First-principles data

* otherwise adsorbate-free InN(11-20) surface, reaction CH3* → CH2* + H* (decomposition of an adsorbed fragment; the group's H moves to a surface N atom that is three or more bonds from its site, and its C atom bonds to a surface In atom that is two bonds from its site) at two bonded surface atoms (In-CH3 and N-H), 1.40 nm² surface cell: r2SCAN+rVV10 product-state bond length of the newly formed H–N bond 1.02 Å, product-state bond length of the newly formed C–In bond 2.26 Å